tetragonal Ca3BN3 (space group P4/mmm, tetragonal) by r2SCAN => main component V_zz of the EFG tensor at B -3.49 ×10²¹ V/m², asymmetry parameter of the electric field gradient at B 0.00, abs(C_Q) for B 3.43 MHz, maximum boron nuclear quadrupole resonance (NQR) frequency 1.71 MHz
triclinic C18H24CuN6O10 (space group P-1, triclinic) by r2SCAN+rVV10 => main component V_zz of the EFG tensor at Cu -16.8 ×10²¹ V/m², asymmetry parameter of the electric field gradient at Cu 0.21, abs(C_Q) for Cu 89.5 MHz, maximum copper nuclear quadrupole resonance (NQR) frequency 45.1 MHz
Y(SH)S (space group P21/m) by r2SCAN => main component V_zz of the EFG tensor at Y -1.37 ×10²¹ V/m², asymmetry parameter of the electric field gradient at Y 0.04, main component V_zz of the EFG tensor at H 2.20 ×10²¹ V/m², asymmetry parameter of the electric field gradient at H 0.02, abs(C_Q) for H 0.152 MHz, maximum hydrogen nuclear quadrupole resonance (NQR) frequency 0.114 MHz
ZnSnO3 (space group R-3c) by r2SCAN => main component V_zz of the EFG tensor at O -8.56 ×10²¹ V/m², asymmetry parameter of the electric field gradient at O 0.55, abs(C_Q) for O 5.30 MHz, maximum oxygen nuclear quadrupole resonance (NQR) frequency 1.51 MHz
orthorhombic Ag3SiS4 (space group Pmn21, orthorhombic) by r2SCAN => main component V_zz of the EFG tensor at Si -0.49 ×10²¹ V/m², asymmetry parameter of the electric field gradient at Si 0.50
LiYS2 (space group R-3m) by r2SCAN => main component V_zz of the EFG tensor at S -0.29 ×10²¹ V/m², asymmetry parameter of the electric field gradient at S 0.00, abs(C_Q) for S 0.479 MHz, maximum sulfur nuclear quadrupole resonance (NQR) frequency 0.240 MHz
C17H16AgClN2 (space group P-1) by r2SCAN+rVV10 => main component V_zz of the EFG tensor at Ag -25.8 ×10²¹ V/m², asymmetry parameter of the electric field gradient at Ag 0.30, main component V_zz of the EFG tensor at Cl 8.75 ×10²¹ V/m², asymmetry parameter of the electric field gradient at Cl 0.27, abs(C_Q) for Cl 17.3 MHz, maximum chlorine nuclear quadrupole resonance (NQR) frequency 8.74 MHz
monoclinic Zn2Ca3Sb4 (space group C2/m, monoclinic) by r2SCAN+rVV10 => main component V_zz of the EFG tensor at Zn 2.01 ×10²¹ V/m², asymmetry parameter of the electric field gradient at Zn 0.10, abs(C_Q) for Zn 5.93 MHz, maximum zinc nuclear quadrupole resonance (NQR) frequency 1.78 MHz
Ba4Ge5Si2 (space group P2/m) by r2SCAN => main component V_zz of the EFG tensor at Si 0.93 ×10²¹ V/m², asymmetry parameter of the electric field gradient at Si 0.97
LiBiHg2S4 (space group I-42m) by r2SCAN+rVV10 => main component V_zz of the EFG tensor at Li -0.025 ×10²¹ V/m², asymmetry parameter of the electric field gradient at Li 0.00, abs(C_Q) for Li 0.025 MHz, maximum lithium nuclear quadrupole resonance (NQR) frequency 0.012 MHz, main component V_zz of the EFG tensor at Bi 1.90 ×10²¹ V/m², asymmetry parameter of the electric field gradient at Bi 0.00
trigonal ZnMg2O3 (space group P-3m1, trigonal) by r2SCAN => main component V_zz of the EFG tensor at Mg 0.116 ×10²¹ V/m², asymmetry parameter of the electric field gradient at Mg 0.00, abs(C_Q) for Mg 0.558 MHz, maximum magnesium nuclear quadrupole resonance (NQR) frequency 0.167 MHz, main component V_zz of the EFG tensor at Zn -0.49 ×10²¹ V/m², asymmetry parameter of the electric field gradient at Zn 0.00
HfZr2Fe4As4 (space group Pm) by r2SCAN => main component V_zz of the EFG tensor at Hf -8.39 ×10²¹ V/m², asymmetry parameter of the electric field gradient at Hf 0.20, abs(C_Q) for Hf 683 MHz, maximum hafnium nuclear quadrupole resonance (NQR) frequency 146 MHz
monoclinic MoW4Ta (space group P21/m, monoclinic) by r2SCAN => main component V_zz of the EFG tensor at Ta 2.40 ×10²¹ V/m², asymmetry parameter of the electric field gradient at Ta 0.38, abs(C_Q) for Ta 184 MHz, maximum tantalum nuclear quadrupole resonance (NQR) frequency 38.8 MHz, main component V_zz of the EFG tensor at Mo 1.12 ×10²¹ V/m², asymmetry parameter of the electric field gradient at Mo 0.10
C11H15N5O3S (space group P21) by r2SCAN+rVV10 => main component V_zz of the EFG tensor at S -21.2 ×10²¹ V/m², asymmetry parameter of the electric field gradient at S 0.88, abs(C_Q) for S 35.6 MHz, maximum sulfur nuclear quadrupole resonance (NQR) frequency 19.9 MHz
tetragonal InMgSr6 (space group I4/mmm, tetragonal) by r2SCAN => main component V_zz of the EFG tensor at Mg -0.44 ×10²¹ V/m², asymmetry parameter of the electric field gradient at Mg 0.00, abs(C_Q) for Mg 2.11 MHz, maximum magnesium nuclear quadrupole resonance (NQR) frequency 0.633 MHz, main component V_zz of the EFG tensor at In 2.27 ×10²¹ V/m², asymmetry parameter of the electric field gradient at In 0.00
K3TmBi2S6 (space group C2/m) by r2SCAN+rVV10 => main component V_zz of the EFG tensor at Bi -0.90 ×10²¹ V/m², asymmetry parameter of the electric field gradient at Bi 0.01, abs(C_Q) for Bi 9.20 MHz, maximum bismuth nuclear quadrupole resonance (NQR) frequency 1.53 MHz